Formula, Symmetry, Case, Functional, Remark, Result
RuSF, No. 156, -, DFT-LDA, without LO-TO splitting, top optical phonon 419 cm⁻¹
Al2NP, Cm, -3% uniaxial strain along [100], r2SCAN meta-GGA, -, longest distance from P to its first shell of neighbours 2.354 Å; mean transverse strain 0.670 %
NbTa₃, No. 71, at 8 GPa, r2SCAN meta-GGA, -, lowest optical phonon at the zone centre (negative if imaginary) 106.5 cm⁻¹
Cd4HgZnS6, P3m1, -, HSE06 hybrid DFT, -, theoretical smallest direct gap 1.660 eV
beta-HgS, No. 216, uniaxial [001] strain of +1%, PBEsol+D3, doubtful: the differences between the cells may be largely numerical noise or rounding, lowest optical phonon at the zone centre (negative if imaginary) 213.4 cm⁻¹
V₃Mo₃Al₂C₄, No. 164, -, SOGGA, -, density of states within about 0.4 eV of the Fermi level 0.666 states/eV per atom
CuBO₂, No. 122, -, HSE06 hybrid DFT, -, theoretical smallest direct gap 3.095 eV
SnGe3SSe3, R3m, -, PET-OMat-S (machine-learned potential), -, energy of formation -0.3 eV per atom
LaPtI, P-3m1, +1.5% biaxial strain in the (0001) plane, r2SCAN+D3(BJ), -, lowest optical phonon at the zone centre (negative if imaginary) 41.72 cm⁻¹
In₅GaP₅As, No. 156, (112̄0) in-plane biaxial strain of +2%, PET-OMat-S (machine-learned potential), without LO-TO splitting, top optical phonon 325 cm⁻¹
CdHg₆Te₇, No. 160, -, DFT (PBEsol), -, elastic constant C44 12.15 GPa; Poisson's ratio (Hill average) 0.350; longitudinal speed of sound in a polycrystal 2.823 km/s; transverse speed of sound in a polycrystal 1.358 km/s; elastic Debye temperature 139.6 K
MgZnS₂, No. 33, -, PET-OMat-S+D3(BJ) (machine-learned potential), -, volume 21 Å³ per atom
CdZnS₂, No. 160, -, SCAN+rVV10, -, theoretical smallest direct gap 1.724 eV
ScPt₂In, No. 123, -, r2SCAN meta-GGA, -, density 12.94 g/cm³; mean distance to the nearest neighbour 2.853 Å; lattice constant a 3.456 Å; lattice constant c 5.911 Å; mean distance from the In site to its 10 nearest neighbours 2.880 Å
Cs4TeSe, P4/mmm, -, HSE06 hybrid DFT, -, theoretical band gap 2.6 eV
Ga₃BP₃Sb, No. 38, -, HSE06 hybrid DFT, -, theoretical band gap 1.5 eV